{"formula": "LiC2HO2", "sg": "P-1", "case": "N substituting for C (next to 1 H), 1 in 12", "xc": "HSE", "remark": "doubtful", "calculated widest DOS gap near the Fermi level EF [eV]": 2.254}
{"formula": "Sc3Pt2Ga3", "case": "(10-10) film, about 12 Å thick (on the ordered crystal's own axes), with Ir for the outermost Pt", "xc": "rev-vdW-DF2", "average DOS within approximately ±0.2 eV of the Fermi level [states/eV per atom]": 0.582}
{"formula": "In2AlNP2", "sg": "Imm2", "case": "(010) surface, 7.9 Å film", "xc": "HLE16", "electron affinity (EA) [eV]": 5.0}
{"formula": "ordered W0.125Mo0.875", "sg": "R-3m, #166", "case": "Nb incorporated on the Mo sublattice (Nb_{Mo}) (site 1 of 3), 1 in 28", "xc": "r²SCAN", "energy of substitution [eV]": -0.4}
{"formula": "In2Ga2B4AsP7", "sg": "P1, #1", "xc": "GGA-PBEsol", "energy of mixing ΔE_mix (reference states: InGaB2As4 and InGaB2P4, both in space group Cm) [meV atom⁻¹]": -5.532}
{"formula": "VRh2", "sg": "Pnma, #62", "xc": "GGA-PBEsol", "atomic volume [A^3/atom]": 13}
{"formula": "ordered YOBr0.5I0.5", "sg": "P4mm, #99", "case": "freestanding sheet, 1 layer", "xc": "r²SCAN+D3(BJ)", "cleavage energy [J m⁻²]": 0.3}
{"formula": "ordered W0.5Mo0.5Se0.5Te1.5", "sg": "P3m1, #156", "case": "Fe incorporated on the Mo sublattice (Fe_{Mo}) (site 1 of 2), 1 in 6", "xc": "r²SCAN+rVV10", "energy of substitution [eV]": 2.0}
{"formula": "PtInF6", "sg": "P-1, #2", "case": "neutral Li interstitial (Li_{i}), 32-atom cell, from the pure elements", "xc": "GGA-PBEsol", "defect formation enthalpy ΔHf [eV]": -3.3}
{"formula": "Rb2AgVSe4", "sg": "Fddd", "case": "(100) surface, 5.9 Å film", "xc": "GGA-PBEsol", "electron affinity (EA) [eV]": 3.8}
{"formula": "Ba2GaSnAs", "sg": "P21/m, #11", "xc": "SevenNet-0 (machine-learned potential)", "atomic volume [A^3/atom]": 37}
{"formula": "Ca2Ni4InSi3", "sg": "P-4m2, #115", "case": "neutral Si antisite on the Ni site (Si_{Ni}) (site 3 of 3), 30-atom cell, from the pure elements", "xc": "AM05", "remark": "doubtful: it includes the strain energy of another functional's geometry", "defect formation enthalpy ΔHf [eV]": 0.2}
{"formula": "La2YSc", "sg": "R3m", "xc": "GGA-PBEsol", "average DOS within approximately ±0.2 eV of the Fermi level [states/eV per atom]": 1.432, "mean Fermi velocity ⟨vF⟩ [10⁵ m/s]": 2.304, "Hill shear modulus [GPa]": 20.84, "Young's modulus (Voigt–Reuss–Hill average) [GPa]": 52.42, "c11 [GPa]": 66.26, "c12 [GPa]": 24.25}
{"formula": "CaC12", "sg": "P6/mmm, #191", "case": "freestanding sheet, 3 layers", "xc": "DFT-LDA", "work function [eV]": 3.9}
{"formula": "NbMo5CN5", "sg": "Pm, #6", "xc": "GGA-PBEsol", "formation energy per atom [eV atom⁻¹]": -0.6}
{"formula": "half-Heusler NbIrGe", "sg": "F-43m, #216", "case": "neutral Nb monovacancy (V_{Nb}), 24-atom cell", "xc": "HSE", "calculated HOMO-LUMO energy gap ΔEHL [eV]": 0.000}
{"formula": "Li2InSbSe4", "sg": "I-4m2, #119", "xc": "GGA-PBEsol", "calculated E_gap [eV]": 0.0}
{"formula": "Cu2CrSiSe4", "sg": "Fmm2, #42", "xc": "GGA-PBEsol", "average DOS within approximately ±0.4 eV of the Fermi level [states/eV per atom]": 0.323, "spin polarization near the Fermi level [%]": 98.46, "maximum local spin moment [μB]": 3.558}
{"formula": "ordered TiTa0.75Nb0.25Te", "sg": "I4mm, #107", "xc": "r²SCAN+D3(BJ)", "formation energy per atom [eV atom⁻¹]": -0.5}
{"formula": "NaCuF3 (001) surface", "sg": "Pnma, #62", "case": "8.1 Å film", "xc": "r²SCAN+D4", "ionization energy [eV]": 6.6}
{"formula": "InAl2As2Sb", "sg": "I-4m2, #119", "xc": "AM05", "calculated widest DOS gap near the Fermi level EF [eV]": 0.660, "calculated HOMO-LUMO energy gap ΔEHL [eV]": 0.660}
{"formula": "Ni3Au2CuSn6 (11-20) surface", "sg": "P-31m, #162", "case": "10.6 Å film", "xc": "MACE-MPA-0 (machine-learned potential)", "E_surf [J m⁻²]": 0.7}
{"formula": "B2 CoAl", "case": "Sc incorporated on the Al sublattice (Sc_{Al}), 1 in 16", "xc": "r²SCAN", "length of lattice vector a [angstrom]": 2.841, "average distance from the dopant site to its 8 nearest neighbors [angstrom]": 2.511, "change in average atomic volume [%]": 1.916}
{"formula": "CaTi2Ir2 (100) surface", "sg": "I4/mmm, #139", "case": "4.2 Å film", "xc": "GGA-PBEsol", "E_surf [J m⁻²]": 1.7}
{"formula": "MnBiS2Br", "sg": "C2/m", "case": "(100) surface, 6.2 Å film", "xc": "HISS", "remark": "not the ground state", "ionization energy [eV]": 5.4}
{"formula": "Zr3N2S", "sg": "P63/mmc, #194", "case": "neutral S monovacancy (V_{S}), 48-atom cell", "xc": "r²SCAN", "mean outward relaxation of the nearest neighbours around the defect [angstrom]": 0.008, "largest displacement magnitude among host-lattice atoms [angstrom]": 0.033}
{"formula": "galena (PbS)", "sg": "Fm-3m, #225", "xc": "HSE", "calculated widest DOS gap near the Fermi level EF [eV]": 0.905, "calculated HOMO-LUMO energy gap ΔEHL [eV]": 0.905, "experiment": "band gap = 0.4 eV (bulk)"}
{"formula": "MgPt3", "sg": "Cmmm, #65", "case": "Li incorporated on the Mg sublattice (Li_{Mg}), 1 in 8", "xc": "OFR2", "remark": "doubtful: it includes the strain energy of another functional's geometry", "energy of substitution [eV]": 0.4}
{"formula": "SrFeO2Cl", "sg": "C2/m", "case": "(010) surface, 7.8 Å film", "xc": "HSE", "remark": "not the ground state", "nearest-neighbor distance averaged over all atoms [angstrom]": 2.204, "slab thickness between the outermost nuclei [angstrom]": 6.273, "smallest interatomic separation [angstrom]": 1.860}
{"formula": "LaCoPb2Si", "sg": "Fmm2, #42", "xc": "r²SCAN", "atomic volume [A^3/atom]": 23}
{"formula": "ZrSnSe4", "sg": "Cmc21, #36", "xc": "DFT-LDA", "remark": "doubtful: it includes the strain energy of another functional's geometry", "formation energy per atom [eV atom⁻¹]": -0.8}
{"formula": "MgTl2Cl4 (100) surface", "sg": "C2/m, #12", "case": "11.6 Å film", "xc": "HISS", "calculated lowest direct bandgap [eV]": 4.849}